CsNaPbO3 (space group Cmcm) by HSE → theoretical least direct gap 2.44 eV, theoretical band gap with spin-orbit coupling 2.41 eV, theoretical least direct gap with spin-orbit coupling 2.41 eV
Rb2LiPbF6 (space group R-3m, #166) by r²SCAN shifted to the HSE06 gap → refractive index at long wavelengths 1.52, electronic permittivity 2.30, refractive index at 589 nm 1.54, birefringence at long wavelengths 0.015, birefringence at 589 nm 0.024, Abbe number 22
C10H18O3 (space group P-1, #2) by r²SCAN+rVV10 shifted to the HSE06 gap → refractive index at long wavelengths 1.58, electronic permittivity 2.51, refractive index at 589 nm 1.60, birefringence at long wavelengths 0.052, birefringence at 589 nm 0.055, Abbe number 71
La3Ni7Ru2 (space group R-3m, #166) by r²SCAN → interband ε2 (3 eV) 17, interband ε2 (5 eV) 8.4
C20H20S2 (space group P-1) by r²SCAN+rVV10 → electrons per atom (filled shells, C 2p) 3.1, electrons per atom (filled shells, H 1s) 0.7, band centre from the valence band top (filled shells, H 1s) -5.66 eV, electrons per atom (filled shells, S 3p) 3.9, band centre from the valence band top (filled shells, S 3p) -4.03 eV
TlNCl (space group Immm) by r²SCAN+rVV10 → volume 28 Å³/atom
SrReO3 (space group C2/m, #12) by r²SCAN shifted to the HSE06 gap → refractive index at 589 nm (along b) 2.23, refractive index at 589 nm (at 22° from a) 2.32, refractive index at 589 nm (at 36° from c) 2.82
Y6ZnS5 (space group C2/m, #12) by r²SCAN → permittivity at 633 nm (ε1) -3.9, permittivity at 633 nm (ε2) 9.9
Fr2NaNiF6 (space group I4/mmm, #139) by r²SCAN+U → volume 17 Å³/atom
TaV2Se6 (space group C2/m, #12) by r²SCAN+rVV10 → mean Bader basin volume (Ta) 13.1 Å³, mean Bader basin volume (V) 10.0 Å³, mean Bader basin volume (Se) 27.6 Å³
K4O(NO2)2 (space group Ccce) by r²SCAN + spin-orbit coupling → valence spin splitting 0.00 meV, valence spin splitting coefficient α 0.00 eV Å, conduction spin splitting 0.00 meV, conduction spin splitting coefficient α 0.00 eV Å
Zr4TiSiSb2 (space group I4/mcm, #140) by r²SCAN → nearest neighbours (Si–Si) 2.68 Å, nearest neighbours (Ti–Ti) 2.68 Å, nearest neighbours (Ti–Sb) 2.77 Å, nearest neighbours (Zr–Si) 2.79 Å